Calculated properties

1. Au3CuLi16 [I4/m]: HSE calculated band gap 0.00 eV
2. (100)-oriented Ga2Rh2Sr surface [I4/mmm], 8.6 Å thin film: HSE calculated band gap 0.00 eV
3. (010)-oriented Pb5Se3Te2 surface [Immm], 6.3 Å thin film: HSE calculated band gap 1.44 eV
4. (110)-oriented Cu5Pd4 surface [I4/mmm], 22.6 Å thin film: r2SCAN+rVV10 calculated band gap 0.00 eV
5. Al2AsInSb2 [Imm2]: HSE calculated band gap 1.47 eV
6. (0001)-oriented Al2Ge2Yb surface [P-3m1], 6.7 Å thin film: MGGAC (remark: 4f levels left out) calculated band gap 0.98 eV
7. Ge2Mg2S2SeTe [Cm]: mBJ calculated band gap 1.09 eV
8. AgCo [P-3m1]: HSE calculated band gap 0.00 eV